We ran r2SCAN on NiPd7Pt4 (space group P-3m1) and found that its formation energy per atom is -0.03 eV/atom.

When HfNi4Al8 (space group I4/mmm) is calculated with r2SCAN, the formation energy per atom is -0.58 eV/atom.

We ran r2SCAN+rVV10 on Rb2Ca2USe6 (space group C2/m) and found that its formation energy per atom is -1.67 eV/atom.

When RbKGa3 (space group I4/mmm) is calculated with r2SCAN, the formation energy per atom is -0.21 eV/atom.

We ran r2SCAN on RbPTeO5 (space group P-1) and found that its formation energy per atom is -1.94 eV/atom.

When Sc2MgRh4Al (space group P4/mmm) is calculated with r2SCAN, the formation energy per atom is -1.01 eV/atom.

We ran r2SCAN on TaV2Mo2 (space group R-3m) and found that its formation energy per atom is -0.12 eV/atom.

When RaSr4Cl10 (space group R-3m) is calculated with r2SCAN+rVV10, the formation energy per atom is -2.92 eV/atom.

We ran r2SCAN on HfCo2Ga5 (space group I4/mmm) and found that its formation energy per atom is -0.30 eV/atom.

We ran r2SCAN on Mg3Zn8Ga (space group R3m) and found that its formation energy per atom is -0.08 eV/atom.

When C6H26N4O10S2 (space group P-1) is calculated with r2SCAN+rVV10, the formation energy per atom is -0.67 eV/atom.

We ran r2SCAN+rVV10 on K2LiVSe4 (space group Fddd) and found that its formation energy per atom is -1.22 eV/atom.

When La4Sb3O4 (space group Amm2) is calculated with r2SCAN, the formation energy per atom is -2.69 eV/atom.

We ran r2SCAN on MgTi2Ga2 (space group P4/mbm) and found that its formation energy per atom is -0.36 eV/atom.

We ran r2SCAN on Hg6SnP4Cl6 (space group P2_13) and found that its formation energy per atom is -0.61 eV/atom.

When Sc3HfTi2N6 (space group C2/m) is calculated with r2SCAN, the formation energy per atom is -2.07 eV/atom.

When V4Fe5Al (space group P4/mmm) is calculated with r2SCAN, the formation energy per atom is -0.11 eV/atom.

We ran r2SCAN+U on Hg2PdNpO6 (space group C2/m) and found that its formation energy per atom is -1.43 eV/atom.

We ran r2SCAN on Ti6NiTe2 (space group P-62m) and found that its formation energy per atom is -0.49 eV/atom.

We ran r2SCAN+U on Ba2Nd2Co4O11 (space group P2/m) and found that its formation energy per atom is -2.28 eV/atom.

We ran r2SCAN+rVV10 on RaAl2Br8 (space group P2/c) and found that its formation energy per atom is -1.62 eV/atom.

When Ba2AgTeO6 (space group Fm-3m) is calculated with r2SCAN, the formation energy per atom is -1.87 eV/atom.

When BaMoOF4 (space group Pbcm) is calculated with r2SCAN+U, the formation energy per atom is -3.27 eV/atom.

As measured, P (red) has a formation enthalpy of -18.4 kJ/mol (298 K, relative to white P). When P (space group C2/m) is calculated with r2SCAN+rVV10, the formation energy per atom is 0.17 eV/atom.

When Zr5Ru4Au (space group P4/mmm) is calculated with r2SCAN, the formation energy per atom is -0.67 eV/atom.

We ran r2SCAN+rVV10 on KTaI6 (space group F-43m) and found that its formation energy per atom is -0.76 eV/atom.

We ran r2SCAN on YAu2Ga (space group R-3m) and found that its formation energy per atom is -0.69 eV/atom.

We ran r2SCAN on Sc4MnGa3 (space group R-3m) and found that its formation energy per atom is -0.51 eV/atom.

When Sr2NiIr3Sn4 (space group P-4m2) is calculated with r2SCAN, the formation energy per atom is -0.47 eV/atom.

We ran r2SCAN on Y3Pt3Al8 (space group C2/m) and found that its formation energy per atom is -0.92 eV/atom.

We ran r2SCAN+rVV10 on C8H7N3S2 (space group P212121) and found that its formation energy per atom is -0.07 eV/atom.

When WNi6Ir (space group Fmmm) is calculated with r2SCAN, the formation energy per atom is 0.00 eV/atom.